r2SCAN + T-matrix and Boltzmann transport predicts that the Ba_Zn defect in B4 zinc oxide (neutral charge state, isotropic average) (remark: this method missed its lab check; may not be converged in the phonon mesh) has a defect concentration nd that lowers κL by 10% at 300 K of 4.9e+18 per cm³ and a defect concentration nd that lowers κL by 50% at 300 K of 1.2e+20 per cm³.
HSE06 (partly with r2SCAN force constants) + T-matrix and Boltzmann transport predicts that the Na_Ga defect in wurtzite gallium nitride in P6₃mc (charge state +1, 3 unpaired electrons, free-carrier scattering neglected, directionally averaged) (remark: the same calculation in r2SCAN missed its lab check on dopants that give free carriers; the defect's scattering is probably a little low; leaves out scattering by the defect's spin or reorientation; the change in the bonds probably reaches beyond the atoms calculated; from a small supercell, whose images affect the defect strongly) has a defect concentration nd that lowers κL by 10% at 300 K of 3.8e+18 per cm³ and a defect concentration nd that lowers κL by 50% at 300 K of 4.6e+19 per cm³.
PBEsol (partly with r2SCAN force constants) + T-matrix and Boltzmann transport predicts that a vacancy on Zn's site in zinc-blende ZnSe in F-43m (charge -2, no free-carrier scattering) (remark: the same calculation in r2SCAN missed its lab check on dopants that give free carriers; the defect's scattering is probably a little low; a lower structure may have been missed; this charge state may not be the stable one) has a defect concentration nd that lowers κL by 10% at 300 K of 1.1e+19 per cm³ and a defect concentration nd that lowers κL by 50% at 300 K of 1.8e+20 per cm³.
r2SCAN + T-matrix and Boltzmann transport gives the Re_In defect in indium gallium zinc oxide (ZnInGaO₄) in R3m (ordered approximant, +1 charged defect, 3 unpaired e⁻, excl. free-carrier scattering, directional avg.) (remark: this method missed its lab check on dopants that give free carriers; the defect's scattering is probably a little low; leaves out scattering by the defect's spin or reorientation; the real, disordered material conducts heat much less well) a defect concentration nd that lowers κL by 10% at 300 K of 1.6e+20 per cm³.
HSE06 (partly with r2SCAN force constants) + T-matrix and Boltzmann transport gives the Zr_Ga defect in zinc-blende gallium arsenide in F4̄3m (charge state q = 0, spin S = 1/2) (remark: the same calculation in r2SCAN missed its lab check; leaves out scattering by the defect's spin or reorientation; from a small supercell, whose images affect the defect strongly) a defect concentration nd that lowers κL by 10% at 300 K of 2.4e+18 per cm³ and a defect concentration nd that lowers κL by 50% at 300 K of 6.8e+19 per cm³.
HSE06 (partly with r2SCAN force constants) + T-matrix and Boltzmann transport predicts that the Siᵢ defect in alpha-alumina in R3̄c (defects of charge +2, no scattering by free electrons or holes, mean over crystal directions) (remark: the same calculation in r2SCAN missed its lab check on dopants that give free carriers; the defect's scattering is probably a little low) has a defect concentration nd that lowers κL by 10% at 300 K of 1.6e+19 per cm³ and a defect concentration nd that lowers κL by 50% at 300 K of 2.4e+20 per cm³.
HSE06 (partly with r2SCAN force constants) + T-matrix and Boltzmann transport gives the La_Al defect in zinc-blende aluminum phosphide (uncharged) (remark: the same calculation in r2SCAN missed its lab check; from a small supercell, whose images affect the defect strongly) a defect concentration nd that lowers κL by 10% at 300 K of 2.8e+18 per cm³ and a defect concentration nd that lowers κL by 50% at 300 K of 4.7e+19 per cm³.
r2SCAN + T-matrix and Boltzmann transport predicts that interstitial Ti in cubic BAs in F-43m (charge +1, 3 unpaired electrons, no free-carrier scattering) (remark: this method missed its lab check on dopants that give free carriers; leaves out scattering by the defect's spin or reorientation) has a defect concentration nd that lowers κL by 10% at 300 K of 2.7e+17 per cm³ and a defect concentration nd that lowers κL by 50% at 300 K of 2.9e+18 per cm³.